1. rock-salt gallium mononitride, +1.5% biaxial strain in the (110) plane: N12 E$_{strained}$ − E$_{unstrained}$ 6.234 meV atom⁻¹, avg. in-plane stress (+ = tension) 7.721 GPa
2. inverse spinel dimagnesium titanate (Imma), +3% biaxial strain in the (010) plane: PBEsol E$_{strained}$ − E$_{unstrained}$ 17.10 meV atom⁻¹, avg. in-plane stress (+ = tension) 8.485 GPa
3. ordered Rb$_{1.5}$K$_{0.5}$CaPb (Pm), +1.5% biaxial strain in the (100) plane, other dimensions held: r²SCAN E$_{strained}$ − E$_{unstrained}$ 1.374 meV atom⁻¹, avg. in-plane stress (+ = tension) 0.300 GPa
4. Cd6S2SeTe3 (P3m1), -1% uniaxial strain along [0001]: SevenNet-l3i5 (machine-learned potential) E$_{strained}$ − E$_{unstrained}$ 0.505 meV atom⁻¹, uniaxial stress σ (positive in tension) -0.505 GPa
5. InScTe$_{3}$ (Cmc2$_{1}$), -1.5% uniaxial strain along [100]: MACE-MPA-0+D3(BJ) (machine-learned potential) E$_{strained}$ − E$_{unstrained}$ 1.015 meV atom⁻¹, uniaxial stress σ (positive in tension) -0.676 GPa
6. InHg$_{2}$LiSe$_{2}$S$_{2}$ (P$\bar{4}$), +2% biaxial strain in the (001) plane: PET-OMAD-S (machine-learned potential) E$_{strained}$ − E$_{unstrained}$ 2.496 meV atom⁻¹, avg. in-plane stress (+ = tension) 0.769 GPa
7. C2Cl4N3P (Cmcm), -1% uniaxial strain along [001]: PET-OMat-S+D3(BJ) (machine-learned potential) E$_{strained}$ − E$_{unstrained}$ 0.150 meV atom⁻¹, uniaxial stress σ (positive in tension) -0.261 GPa
8. Sc2PdSb3 (P-4m2), +1.5% biaxial strain in the (001) plane: SevenNet-l3i5 (machine-learned potential) (remark: doubtful: it relaxed to a cell whose proportions differ from the given one's by over 8%) E$_{strained}$ − E$_{unstrained}$ 4.421 meV atom⁻¹, avg. in-plane stress (+ = tension) 2.066 GPa
9. platinum monoboride (I4/mmm), +1.8% shear strain between [110] and [001]: PET-OMat-S (machine-learned potential) E$_{strained}$ − E$_{unstrained}$ 0.720 meV atom⁻¹, σ$_{shear}$ 0.928 GPa
10. Zr3Ti3GaBi2 (P-62m), +0.8% biaxial strain in the (0001) plane: MACE-MPA-0 (machine-learned potential) E$_{strained}$ − E$_{unstrained}$ 1.647 meV atom⁻¹, avg. in-plane stress (+ = tension) 1.569 GPa
11. FeCuCaGe$_{2}$ (I$\bar{4}$m2), +2.4% biaxial strain in the (001) plane, other dimensions held: SevenNet-l3i5 (machine-learned potential) (remark: not the ground state) E$_{strained}$ − E$_{unstrained}$ 9.096 meV atom⁻¹, avg. in-plane stress (+ = tension) 3.322 GPa
12. PdIn2Br4Cl2 (I4/mmm), -1% uniaxial strain along [001]: r²SCAN E$_{strained}$ − E$_{unstrained}$ 0.173 meV atom⁻¹, uniaxial stress σ (positive in tension) -0.140 GPa
13. TaCo4Al5 (P4/mmm), +1% biaxial strain in the (001) plane: MACE-MPA-0 (machine-learned potential) E$_{strained}$ − E$_{unstrained}$ 2.253 meV atom⁻¹, avg. in-plane stress (+ = tension) 2.859 GPa
14. Ru$_{2}$CaS$_{5}$O (Cm), +2% uniaxial strain along [100], other dimensions held: CHGNet 0.3.0 (machine-learned potential) E$_{strained}$ − E$_{unstrained}$ 2.073 meV atom⁻¹, uniaxial stress σ (positive in tension) 1.883 GPa
15. FeCo3B4 (Pm), -0.75% uniaxial strain along [010]: PET-OMat-S (machine-learned potential) E$_{strained}$ − E$_{unstrained}$ 0.390 meV atom⁻¹, uniaxial stress σ (positive in tension) -2.148 GPa
16. Ga$_{6}$InP$_{7}$ (I$\bar{4}$m2), +2% biaxial strain in the (110) plane: PET-OMat-S (machine-learned potential) E$_{strained}$ − E$_{unstrained}$ 6.196 meV atom⁻¹, avg. in-plane stress (+ = tension) 2.258 GPa